A Zn atom (bonded to 5 O; to 4 O without the defect; 3.77 Å from the defect) at an O vacancy (charge +2; the missing O was bonded to 1 In, 1 Ga and 1 Zn; nearest metals In at 2.1 Å, Ga at 2.3 Å, Zn at 2.4 Å, In at 3.0 Å and In at 3.4 Å) in amorphous InGaZnO4 was studied in LAK on r2SCAN geometries (remark: such values missed their lab check; a learned potential made the glass), where its ⁶⁷Zn NQCC (C_Q) equals 33.4 MHz.